Calculated properties

Crystal; Symmetry; Case; Theory; Result
Sc6P2S3O; No. 2; neutral Sc vacancy (V_Sc) (next to 3 P and 3 S), simulation box of 36 atoms; HSE; density of states N(E) averaged over approximately E_F ± 0.4 eV 0.293 states/eV per atom
GaInSb2; No. 31; (100) slab, d_slab = 11.1 Å; r²SCAN; "mean NN distance 2.694 Å; slab thickness d between the centres of the outermost atoms 9.729 Å; minimum distance between any two atoms 2.627 Å"